Calculated properties

formula	system	method	remark	result
Ga_Si point defect close to the interface of amorphous SiO2 on amorphous InGaZnO4	a-SiO2 side, 5.7 Å from interface 1, site with 4 O nearest neighbors	HISS	one site in one model; involves a charge at which the stack's own anions bond to each other; the same calculation in HSE06 missed its lab check	transition level above valence band of amorphous InGaZnO4 (+1/0) 0.52 eV
C on O's site near the interface of amorphous Al2O3 on amorphous InGaZnO4	1.2 Å into the amorphous InGaZnO4 from interface 1	TASK	one site in one model; one charge is only metastable; a nearby site is lower; a lower state of another sort isn't counted; includes a wider rearrangement of the stack; an unsure charge correction; its depth differs with its charge; the same calculation in HSE06 missed its lab check	transition level above valence band of amorphous InGaZnO4 (+6/+5) 3.61 eV
interstitial O near the a-HfO2/a-InGaZnO4 interface	0.8 Å into the amorphous InGaZnO4 from interface 2, bonded to 1 Hf + 1 In + 1 O at charge +1, bonded to 1 Ga + 2 Hf at charge -2	r²SCAN	one site in one model; the glass itself may hold the carrier; the same calculation in HSE06 missed its lab check	transition level above valence band of amorphous InGaZnO4 (+1/0) 0.72 eV